{"formula": "elementary step Ir(C2H4)2* + * → Ir(C2H4)* + C2H4* on Ir(100)", "xc": "optB88-vdW//rev-vdW-DF2", "remark": "this method puts whole depositions too far uphill; a bond is so stretched that an adsorbate may be little more than its pieces", "reaction energy relative to isolated adsorbed species, without coadsorbate interactions [eV]": -0.28}
{"formula": "TiSi2(131) surface step SiH2CH3(ad) → SiHCH3(ad) + H(ad) (Strukturbericht C54, Si/Ti-terminated, cell edges a < b < c)", "xc": "RPBE//rev-vdW-DF2", "remark": "not checked against measurements", "reaction energy relative to isolated adsorbed species, without coadsorbate interactions [eV]": -0.04}
{"formula": "the reaction HCOOH* → HCOO* + H* on Rh(111) precovered with 3.0 CH2CHCH2 per nm²", "case": "1.01 nm² cell", "xc": "r2SCAN+rVV10//rev-vdW-DF2", "remark": "not checked against measurements; the slab's lower magnetic state isn't used", "reaction energy relative to isolated adsorbed species, without coadsorbate interactions [eV]": -0.97}
{"formula": "Ge(111), with one H on each top Ge atom", "case": "etch step (*Ge)GeF3 + HCl(g) → *GeH + GeClF3(g) (HCl breaking the last Ge-Ge back bond; once the site has reacted with 2 HF), 1.25 nm² cell", "xc": "RPBE//r2SCAN+rVV10", "remark": "not checked against measurements; may include the relief of strain in an etched pit", "relative energy of the separated products (separated reactants = 0) [eV]": -0.38, "energy of reaction from infinitely separated reactants to surface-bound products prior to desorption [eV]": -0.15, "energy required to desorb the volatile reaction product [eV]": -0.23}